Calculated properties

According to optB88-vdW, Cd substituting for Au in Zr2PdAu [P4/mmm] (1 in 8) has a density of states within about 0.4 eV of the Fermi level of 0.993 states/eV per atom.
At the r²SCAN level, rhombohedral ScTi15Ni8 [R-3m, No. 166] shows a lattice constant a of 8.068 Å and a lattice constant c of 19.22 Å.
According to DFT-LDA, a neutral Sb vacancy in Co4SnSb12 [Im-3] (34-atom cell) has a density of states within about 0.4 eV of the Fermi level of 0.253 states/eV per atom.
At the HSE06+SOC level, a carbon dopant on an oxygen site in akimotoite (MgSiO3) [R-3, No. 148] (1 out of 42) shows a calculated widest gap near the Fermi level of 3.056 eV, a calculated gap between filled and empty levels of 3.056 eV, a net spin moment of the cell of 2 μB, a largest spin moment on one atom of 0.787 μB and a largest orbital moment on one atom, in size of 0.000 μB. In the lab, undoped MgSiO3 (enstatite, Pbca) shows a band gap of 8.8 eV (300 K, normal-incidence specular reflectance).
At the DFT-LDA level, monoclinic Hf2TiC2 [C2/m, No. 12] (remark: doubtful: it includes the strain energy of another functional's geometry) shows a formation energy of -0.81 eV per atom.
According to r²SCAN, orthorhombic ZrPtNi2Pd2 [Imm2, No. 44] has a formation energy of -0.46 eV per atom.
At the MACE-MPA-0 (machine-learned potential) level, a zirconium dopant on a niobium site in Heusler NbCo2Al (1 out of 8) shows a substitution energy of -0.57 eV.
According to HSE, tetragonal MgLa2Co2(100) surface [P4/mbm, No. 127] (film thickness 10.9 Å) has a calculated band gap of 0.00 eV.
At the GGA-PBEsol level, cubic Be3Mn4Si3O12Se [P-43n, No. 218] (remark: not the ground state) shows a formation energy of -2.23 eV per atom.
According to MACE-MPA-0 (machine-learned potential), monoclinic CaMgF4(001) surface [C2/c, No. 15] (film thickness 7.8 Å) has a surface energy of 0.63 J/m².
According to r²SCAN, a tin dopant on an arsenic site in hexagonal Cs3As [P6_3cm, No. 185] (1 out of 6) has a substitution energy of 1.57 eV.
According to r²SCAN, Ni substituting for Zn (site 3 of 3) in Ca2Zn4AlGe3 [P-4m2] (1 in 16) has a density of states within about 0.4 eV of the Fermi level of 0.197 states/eV per atom.
At the r²SCAN level, Sn substituting for Sb in NaMgSb [P4/nmm] (1 in 16) shows a substitution energy of 1.72 eV.
At the GGA-PBEsol level, a cadmium dopant on a gallium site (site 2 of 2) in rhombohedral Rb2LiGaF6 [R-3m, No. 166] (1 out of 4) shows a net spin moment of the cell of 1 μB and a largest spin moment on one atom of 0.193 μB.
At the DFT-LDA level, an iodine dopant on a sulfur site (next to 3 Mo) in hexagonal TaMoS4 [P-6m2, No. 187] (1 out of 16) shows a density of states within about 0.4 eV of the Fermi level of 0.374 states/eV per atom.
At the r²SCAN level, the (010) surface of BaNiF4 [Cmc21] (21.6 Å film) shows a mean distance to the nearest neighbour of 2.087 Å, a distance between the film's outermost nuclei of 20.03 Å and a shortest distance between two atoms of 1.938 Å.